Within DFT-r2SCAN, the (0 1 0) face of triclinic gallium vanadium oxide (GaV$_{2}$O$_{5}$) (P-1) (terminated by 2 O, with 2 O and GaVO$_{2}$ beneath) is found to have an electron work function of 5.0 eV.
a (1 1 0)-oriented cubic intermetallic Ti$_{6}$Rh$_{7}$Al$_{16}$ surface (Fm-3m) (Ti$_{2}$Al$_{2}$-terminated, with 2 Al beneath) was studied in DFT-r2SCAN, where its electron work function equals 4.4 eV.
Within DFT-r2SCAN, a (1 1 1)-oriented cubic intermetallic Pd$_{2}$AuBi surface (Fm-3m) (Pd-terminated, with Au beneath) is found to have an electron work function of 4.7 eV.
Within DFT-r2SCAN, a (0 1 0)-oriented ε-Au$_{3}$In surface (AuIn-terminated, with 2 Au beneath) is found to have an electron work function of 4.3 eV.
The (001) surface of YNiBC (P4/nmm) (ending in YC over B) was studied in DFT-r2SCAN, where its electron work function equals 2.9 eV.
Within DFT-r2SCAN, a (1 1 1)-oriented cubic SFMO surface (Fe-terminated, with SrO$_{3}$ beneath) is found to have an electron work function of 3.3 eV.
The (20-21) face of hexagonal zirconium vanadium phosphide (ZrV$_{6}$P$_{4}$) (P-6m2) (VP-terminated, with 3 V beneath) was studied in DFT-r2SCAN, where its electron work function equals 3.9 eV.
Within DFT-r2SCAN, a (1 0 0)-oriented rocksalt cerium nitride surface (CeN-terminated, with CeN beneath) is found to have an electron work function of 1.5 eV.
The (10-10) face of hexagonal lithium samarium germanide (LiSmGe) (P-62m) (Ge-terminated, with Sm beneath) was studied in DFT-r2SCAN, where its electron work function equals 3.8 eV.
a (0 3 1)-oriented orthorhombic Y$_{3}$MgRuIr$_{2}$Zn$_{2}$ surface (Amm2) (MgZn-terminated, with RuIr$_{2}$ beneath) was studied in DFT-r2SCAN, where its electron work function equals 4.0 eV.
Within DFT-r2SCAN, a (0001)-oriented 3R-calcium disilicide surface (R-3m) (Si-terminated, with Si beneath) is found to have an electron work function of 4.9 eV.
Within DFT-r2SCAN, a (1 0 0)-oriented tetragonal HfGeS surface (P4/nmm) (terminated by a half-occupied layer of HfGeS, with HfGeS beneath) is found to have an electron work function of 4.5 eV.
a (1 1 0)-oriented monoclinic intermetallic Ba$_{5}$Ag$_{2}$ surface (C2/c) (Ba-terminated, with Ag beneath) was studied in DFT-r2SCAN, where its electron work function equals 2.3 eV.
Within DFT-r2SCAN, a (0001)-oriented hexagonal intermetallic ErAgPb surface (P-62m) (Ag$_{3}$Pb$_{2}$-terminated, with Er$_{3}$Pb beneath) is found to have an electron work function of 4.6 eV.
Within DFT-r2SCAN, a (1 1 0)-oriented tetragonal intermetallic MnIr$_{4}$ surface (I4/m) (Mn-terminated, with Ir beneath) is found to have an electron work function of 4.0 eV.
Within DFT-r2SCAN, the (101) surface of YScNi2Al (Imm2) (ending in Y over 2 Ni) is found to have an electron work function of 2.5 eV.
Within DFT-r2SCAN, a (1 0 0)-oriented A15 Cr$_{3}$Ge surface (Cr-terminated, with Cr$_{2}$Ge beneath) is found to have an electron work function of 3.5 eV.
Within DFT-r2SCAN, the (10-11) face of hexagonal tantalum aluminum carbide (Ta$_{4}$AlC$_{3}$) (P6$_{3}$/mmc) (Ta-terminated, with TaC beneath) is found to have an electron work function of 4.5 eV.
Within DFT-r2SCAN, the (20-1) surface of Sc3Zr2Co2 (C2/m) (ending in Zr over Sc) is found to have an electron work function of 3.1 eV.
The (0 0 1) face of tetragonal ytterbium osmium silicide (YbOs$_{2}$Si$_{2}$) (I4/mmm) (terminated by a half-occupied layer of Yb, with Si beneath) was studied in DFT-r2SCAN, where its electron work function equals 2.5 eV.
Within DFT-r2SCAN, a (1 1 0)-oriented monoclinic Zr$_{8}$O$_{3}$N surface (C2/m) (terminated by a half-occupied layer of O, with 2 Zr beneath) is found to have an electron work function of 4.0 eV.
Within DFT-r2SCAN, a (11-21)-oriented hexagonal intermetallic PrAuIn surface (P-62m) (AuIn-terminated, with Pr beneath) is found to have an electron work function of 3.9 eV.
a (1 0 0)-oriented fluorite-type PtSn$_{2}$ surface (Pt-terminated, with 2 Sn beneath) was studied in DFT-r2SCAN, where its electron work function equals 4.6 eV.
a (1 0 0)-oriented Heusler Co$_{2}$ZrSn surface (terminated by a half-occupied layer of Co, with ZrSn beneath) was studied in DFT-r2SCAN, where its electron work function equals 3.9 eV.